DFT results

According to PBE0-D3(BJ) on r²SCAN+rVV10 geometries, the reaction As-Se + HCl → As-Cl + H-Se of one molecule with one As-Se bond in glassy As₂Se₃ (one bond chosen as representative, 2.42 Å long, coordination 3 Se at the attacked As and 2 As at the leaving Se, angle at that Se 100°) (remark: barely checked against measurements; a learned potential made the glass; probably about 0.2 eV too low, to judge by coupled cluster on molecules; a higher saddle may lie on the way) has a transition-state energy (relative to the free gas and the empty glass) of 1.22 eV and an activation barrier (from the molecule's lowest state beside the bond) of 0.55 eV.

At the PBE0-D3(BJ) on r²SCAN+rVV10 geometries level, the reaction Si-O + H2 → Si-H + H-O of one molecule with one Si-O bond in a-SiOₓ (x = 1.5, Si₄₄O₆₆ model) (for cleavage of one representative 1.63 Å bond between the attacked Si, bound to 3 O and 1 Si, and the leaving O, bridging 2 Si at 146°) (remark: barely checked against measurements; the glass is a bond-switching model; probably about 0.2 eV too low, to judge by coupled cluster on molecules) shows a transition-state energy (relative to the free gas and the empty glass) of 2.68 eV and an activation barrier (from the molecule's lowest state beside the bond) of 2.79 eV.

According to r²SCAN+rVV10, the reaction Si-CH3 + HBr → Si-Br + CH4 of one molecule with one Si-CH3 bond in low-k organosilicate glass (SiCOH) with a 1:1 CH3:Si ratio (Si₂₂C₂₂O₃₃H₆₆ supercell) (3-bond average, typical sites) (remark: barely checked against measurements; the glass is a bond-switching model; probably about 0.2 eV too low, to judge by coupled cluster on molecules) has a transition-state energy (relative to the free gas and the empty glass) of 1.53 eV and an activation barrier (from the molecule's lowest state beside the bond) of 1.77 eV.